| Crystal | Symmetry | System | Theory | Remark | Smallest-magnitude principal value of the ²⁷Al hyperfine tensor [MHz] | Principal ²⁷Al hyperfine coupling of second-largest magnitude [MHz] | Largest-magnitude principal value of the ²⁷Al hyperfine tensor [MHz] |
|---|---|---|---|---|---|---|---|
| wurtzite aluminum nitride | #186 | Ca–Ca complex (CaAl–CaAl), charge +1, spin 3/2, about C1 symmetry, nucleus: Al with 4 N at 1.86 to 1.89 Å, 1.86 Å from the atom with the most spin | HSE | the ground state is unsure; the isotropic part lacks core polarization | -8.88 | -9.65 | -10.0 |